We ran PBEsol on IrSbTe in Pca21 and found that its calculated band gap is 0.45 eV. When MgNi5P2 in Immm is calculated with PBEsol (remark: without LO-TO splitting), the highest zone-center phonon is 473 cm-1. When Rh₃Ni₄ in I4/mmm is calculated with SevenNet-l3i5 (machine-learned potential), the bulk modulus is 243 GPa. When Fe_Ir in ullmannite-type IrSbSe in P2₁3 (1 in 8) is calculated with PBEsol, the net spin moment of the cell is 1 μB and the largest spin moment on one atom is 1.071 μB. We ran r2SCAN on a neutral S vacancy in antifluorite Li2S in Fm-3m (48-atom cell) and found that its mean outward shift of the defect site's first shell of neighbours is -0.012 Å and its largest shift of a host atom is 0.013 Å. When neutral V_O (site 5 of 6) in a sheet of HBiSe₂O₆ (30-atom cell) is calculated with PBEsol (remark: doubtful), the electron affinity is 2.93 eV. We ran HSE06 on a (010) surface slab of W₅Ag (about 14 Å thick ({100} on the underlying cubic axes), with Re for the outermost W) and found that its calculated band gap is 0.00 eV. When a (110) film of Sr3MgIn2 (about 9 Å thick, with Sn for the outermost In) is calculated with HSE06, the density of states within about 0.2 eV of the Fermi level is 0.508 states/eV per atom. We ran r2SCAN on VNbO₄ (001) in C2/m (18.7 Å film) and found that its electron affinity is 3.99 eV. We ran r2SCAN on Nb₃WMo₈ (001) in Immm (4.7 Å film) and found that its surface energy is 3.75 J/m2. We ran PBEsol on Sc₅Ag₄Zn (110) in P4/mmm (4.8 Å film) and found that its density of states within about 0.2 eV of the Fermi level is 1.375 states/eV per atom. We ran HSE06 on In₂Se₅ in I4/m and found that its calculated band gap is 2.02 eV.